{"compound": "tetragonal yttrium phosphate", "method": "r2SCAN0", "remark": "the highest polar mode's", "zone-centre transverse optical phonon frequency [1/cm]": 1099}
{"compound": "rocksalt indium monotelluride", "method": "r2SCAN+D3", "zone-centre transverse optical phonon frequency [1/cm]": 88.1}
{"compound": "rocksalt strontium sulfide", "space_group": "Fm-3m", "method": "revTPSS", "zone-centre transverse optical phonon frequency [1/cm]": 183, "observed": "zone-centre TO phonon 194 cm⁻¹ (NaCl type)"}
{"compound": "rutile zinc fluoride", "space_group": "P4_2/mnm", "method": "r2SCAN+D4", "remark": "the highest polar mode's", "zone-centre transverse optical phonon frequency [1/cm]": 395}
{"compound": "chalcopyrite ZnGeP2", "space_group": "I-42d", "method": "B3LYP", "remark": "the highest polar mode's", "zone-centre transverse optical phonon frequency [1/cm]": 380}
{"compound": "scheelite-type strontium molybdate", "space_group": "I4_1/a", "method": "revPBE+D3", "remark": "the highest polar mode's", "zone-centre transverse optical phonon frequency [1/cm]": 792}
{"compound": "β-potassium sulfate", "method": "DFT-r2SCAN", "remark": "the highest polar mode's", "zone-centre transverse optical phonon frequency [1/cm]": 1163}
{"compound": "B1 sodium iodide", "method": "PET-OMAD, harmonic, on a structure that the potential relaxed and DFT didn't", "zone-centre transverse optical phonon frequency [1/cm]": 114, "observed": "zone-centre TO phonon 117 cm⁻¹ (infrared reflectivity oscillator fit)"}
{"compound": "galena (lead sulfide)", "method": "DFT-r2SCAN", "zone-centre transverse optical phonon frequency [1/cm]": 41.4, "observed": "zone-centre TO phonon 65 cm⁻¹ (cubic)"}
{"compound": "ZnMn2O4", "space_group": "I41/amd", "method": "RPBE", "remark": "the highest polar mode's", "zone-centre transverse optical phonon frequency [1/cm]": 562}
{"compound": "potassium tantalate (KTaO3)", "space_group": "Pm-3m", "method": "r2SCAN+rVV10", "remark": "the highest polar mode's", "zone-centre transverse optical phonon frequency [1/cm]": 541}
{"compound": "mercury telluride (HgTe)", "space_group": "F-43m", "method": "revPBE+D3", "zone-centre transverse optical phonon frequency [1/cm]": 112, "observed": "zone-centre TO phonon 116 cm⁻¹"}
{"compound": "zinc aluminate spinel", "space_group": "Fd-3m", "method": "HSEsol", "remark": "the highest polar mode's", "zone-centre transverse optical phonon frequency [1/cm]": 673}
{"compound": "zirconium trisulfide (ZrS3)", "space_group": "P2_1/m", "method": "DFT-PBEsol", "remark": "the highest polar mode's", "zone-centre transverse optical phonon frequency [1/cm]": 511}
{"compound": "ZnCr2O4", "space_group": "Fd-3m", "method": "PBEsol+U, on the crystal relaxed again in that, with a U of 2.8 eV on Cr", "remark": "the highest polar mode's", "zone-centre transverse optical phonon frequency [1/cm]": 601}
{"compound": "mercurous chloride (HgCl)", "space_group": "I4/mmm", "method": "DFT-r2SCAN", "remark": "the highest polar mode's", "zone-centre transverse optical phonon frequency [1/cm]": 231}